DFT results

According to DFT-PBEsol, the (010) surface of Zr6N5O in C2/m (4.8 Å film) has a surface energy γ of 3.2 J/m^2.

According to DFT (LDA), a (100)-oriented surface of Zr2PdGe2 in #127 (film 13.2 angstroms in thickness) (remark: doubtful: it includes the strain energy of another functional's geometry) has a surface energy γ of 2.2 J/m^2.

According to DFT-PBEsol, a (10-10)-oriented surface of Y3CuAl3Ge2 in #189 (film 6.0 angstroms in thickness) has a surface energy γ of 1.3 J/m^2.

According to DFT-HSE06, a (101)-oriented surface of TaW4Mo5 in #123 (film 6.2 angstroms in thickness) (remark: doubtful: it includes the strain energy of another functional's geometry) has a surface energy γ of 4.0 J/m^2.